DFT results

a-InGaZnO4 (low density, 4.75 g/cc), O atom (bonded to 2 In and 1 Ga; 2.88 Å from the defect) at interstitial H (charge -1; as H on metal; nearest metals Ga at 1.6 Å, Ga at 2.0 Å, Ga at 2.8 Å, Zn at 3.3 Å and In at 3.4 Å) by HSE06 on r2SCAN geometries (remark: such values missed their lab check; a learned potential made the glass; usually not the lowest form at this charge) → nuclear quadrupole coupling constant C_Q of ¹⁷O 5.01 MHz